We ran r²SCAN on ZrMnFe [Amm2] and found that its mean atomic volume is 15.6 Å3/atom.
We ran r²SCAN0 on CeHf7O16 [Fm-3m] and found that its ρ_calc is 10.41 g/cm^3 and its energy relative to competing phases is 84 meV/atom.
We ran r²SCAN+rVV10 on a neutral missing Ag atom (VAg) in Ag2Al2Te3Se [C2] and found that its ΔM_tot per vacancy is 0.00 Bohr magnetons.
When Cu16Hg7IrSi8Te24S8 [Cm] is calculated with r²SCAN+rVV10, the net magnetization is 0.00 μB per atom.